Calculated properties

We ran DFT (r2SCAN) on V_In⁰ (12-fold site) in In₅Rh₂ [C2/m, #12] (calculated in a cell of 28 atoms) and found that its DOS within ~0.4 eV of E_F is 0.293 states/eV per atom. We ran hybrid DFT (HSE06) on Ca_Sr in SnMg₄Sr₂Ge₃ [C222, #21] (sublattice concentration 1/6) (remark: doubtful) and found that its DOS within ~0.4 eV of E_F is 0.145 states/eV per atom. When Y_Mg⁰ (site 2 of 2) in TiYMg₆ [P4/mmm, #123] (calculated in a cell of 32 atoms) is calculated with SOGGA, the DOS within ~0.4 eV of E_F is 0.857 states/eV per atom, the DOS spin polarization near E_F is 3.51 %, the total spin moment per cell is 6.98 μ_B and the largest local spin magnetic moment μ_spin is 1.043 μ_B. When Zn_Pd⁰ in Zn₃Pd [I4/mmm, #139] (calculated in a cell of 36 atoms) is calculated with hybrid DFT (HSE06), the DOS within ~0.4 eV of E_F is 0.165 states/eV per atom. When Pt_Pd (next to 5 Mn and 9 Pd) in Pd₃Mn₂ [I4/mmm, #139] (16.7% Pt substitution) is calculated with hybrid DFT (HSE06) (remark: not the ground state; doubtful: the cells may differ in a second way, such as a distortion that only some of them made, so their differences needn't come from the stated change), the DOS within ~0.4 eV of E_F is 0.257 states/eV per atom and the DOS spin polarization near E_F is -14.96 %. We ran r2SCAN+D3(BJ)-ATM on O_B in AlB2-type scandium diboride (sublattice concentration 1/16) and found that its DOS within ~0.4 eV of E_F is 0.247 states/eV per atom. We ran rev-vdW-DF2 on Re_Ir in IrGe₄ [P3₁21, #152] (sublattice concentration 1/6) and found that its DOS within ~0.4 eV of E_F is 0.314 states/eV per atom. We ran HSE03 on Zn₈AuMg₃ [Cm, #8] and found that its DOS within ~0.4 eV of E_F is 0.206 states/eV per atom. We ran DFT-PBEsol on a neutral Cu interstitial in CsMnVCl6 [P312] (27-atom cell) and found that its DOS within ~0.4 eV of E_F is 0.424 states/eV per atom, its DOS spin polarization near E_F is 99.71 %, its total spin moment per cell is 22 μ_B and its largest local spin magnetic moment μ_spin is 4.388 μ_B. We ran HSE12 on V_Nb⁰ (site 1 of 2) in WNb₂TaP₄ [Pmm2, #25] (calculated in a cell of 32 atoms) (remark: doubtful: the average over energy may be far from the value at the Fermi level itself, and can even change the other way) and found that its DOS within ~0.4 eV of E_F is 0.226 states/eV per atom. We ran DFT-PBEsol on Sr_Ti in Heusler AlCo₂Ti [Fm3̄m, #225] (sublattice concentration 1/8) and found that its DOS within ~0.4 eV of E_F is 0.609 states/eV per atom, its DOS spin polarization near E_F is 27.97 %, its total spin moment per cell is 5.32 μ_B and its largest local spin magnetic moment μ_spin is 0.431 μ_B. When Mn_Ni (site 3 of 7) in Ni₇IrGeSi₇ [Pm, #6] (14.3% Mn substitution) is calculated with DFT (LDA), the DOS within ~0.4 eV of E_F is 0.334 states/eV per atom. When V_O⁰ (site 2 of 4) in AgSO₄ (silver(II) sulfate) [P1̄, #2] (calculated in a cell of 36 atoms) is calculated with hybrid DFT (HSE06), the DOS within ~0.4 eV of E_F is 0.234 states/eV per atom. When Pt₃S₂Se₂Te₂ [P3m1, #156] is calculated with DFT (r2SCAN), the DOS within ~0.4 eV of E_F is 0.306 states/eV per atom. We ran DFT-PBEsol on Pd_Ni in CuNi₄Zr [F4̄3m, #216] (sublattice concentration 1/16) and found that its DOS within ~0.4 eV of E_F is 0.709 states/eV per atom. When Rh₄LaGe₂ [P4₂/mnm, #136] is calculated with DFT (r2SCAN), the DOS within ~0.4 eV of E_F is 0.650 states/eV per atom. When a neutral B vacancy in Ti2FeRh5B2 [P4/mbm] (40-atom cell) is calculated with DFT-PBEsol, the DOS within ~0.4 eV of E_F is 0.717 states/eV per atom and the largest local spin magnetic moment μ_spin is 3.122 μ_B. When Mn_Cr in CrV₃ [P4/mmm, #123] (sublattice concentration 1/8) is calculated with MS-B86bl, the DOS within ~0.4 eV of E_F is 1.340 states/eV per atom. We ran DFT (r2SCAN) on Sr_Ba (site 2 of 4) in Al₁₃Ba₇ [P3̄m1, #164] (sublattice concentration 1/14) and found that its DOS within ~0.4 eV of E_F is 0.433 states/eV per atom. When Mg_In in InCu₂Ca₅ [Fmmm, #69] (sublattice concentration 1/4) is calculated with DFT-PBEsol, the DOS within ~0.4 eV of E_F is 0.707 states/eV per atom. When V_Cu⁰ in Zn₂Cu₂Ca₃Sb₄ [P3̄m1, #164] (calculated in a cell of 44 atoms) is calculated with DFT-PBEsol, the DOS within ~0.4 eV of E_F is 0.121 states/eV per atom. When V_Y⁰ (4-fold site) in Al₂Y₃ [P4/mbm, #127] (calculated in a cell of 30 atoms) is calculated with r2SCAN+SOC, the DOS within ~0.4 eV of E_F is 1.030 states/eV per atom. When Hg_Zn in Al₂ZnBa₂ [C2/m, #12] (sublattice concentration 1/7) is calculated with DFT-PBEsol, the DOS within ~0.4 eV of E_F is 0.778 states/eV per atom. We ran hybrid DFT (HSE06) on Cl_N (site 1 of 5) in MoW₃TaN₅ [P3m1, #156] (sublattice concentration 1/20) and found that its DOS within ~0.4 eV of E_F is 0.321 states/eV per atom.